Task: estimate the r2SCAN result for a Pb26CsHSe26(100) slab (space group Fm-3m, #225).
Answer: surface energy 0.2 J/m2

Q: What does r2SCAN+rVV10 give for a Sn4Cu3I(0001) slab (space group R-3m, #166)?
A: The surface energy is 0.3 J/m2.

Task: estimate the r2SCAN result for a Zn2Ni(11-21) slab (space group P-62m, #189) (spin-unpolarized).
Answer: surface energy 1.3 J/m2

Task: estimate the r2SCAN+rVV10 result for a cubic cadmium indium sulfide(100) slab.
Answer: surface energy 0.7 J/m2

Q: What does r2SCAN give for the (001) surface plane of iron rhodium (FeRh) (space group P4/nmm, #129)?
A: The surface energy is 1.9 J/m2.

Q: What does r2SCAN give for a SnPb2Sr3Te6(001) slab (space group C2/m, #12)?
A: The surface energy is 0.3 J/m2.

Task: estimate the r2SCAN result for a Pt3OsSi2(001) slab (space group P-4m2, #115).
Answer: surface energy 2.0 J/m2

Q: What does r2SCAN give for a Sn4LiSe8(0001) slab (space group R3m, #160)?
A: The surface energy is 0.1 J/m2.

Task: estimate the r2SCAN result for a ReV3Hf2(11-23) slab (space group P63/mmc, #194).
Answer: surface energy 2.8 J/m2

Q: What does r2SCAN give for a Sn2YGe(131) slab (space group Cmcm, #63)?
A: The surface energy is 0.8 J/m2.

Q: What does r2SCAN give for the (0001) surface of Zr4TlC2 (space group P63/mmc)?
A: The surface energy is 1.7 J/m2.

Q: What does r2SCAN give for the (0001) surface of DyOF (space group R-3m)?
A: The surface energy is 0.5 J/m2.

Task: estimate the r2SCAN+rVV10 result for the (10-10) surface of LiSr2SbTe (space group P63/mmc).
Answer: surface energy 0.6 J/m2

Q: What does r2SCAN give for a Mg16Se13S3(11-20) slab (space group P63/mmc, #194)?
A: The surface energy is 0.7 J/m2.

Q: What does r2SCAN give for the (01-12) surface of HfTiW2C4 (space group P-3m1)?
A: The surface energy is 2.8 J/m2.

Q: What does PBEsol give for a Na9O7P(112) slab (space group P-4m2, #115) (remark: perhaps lowered by a distortion)?
A: The surface energy is 0.0 J/m2.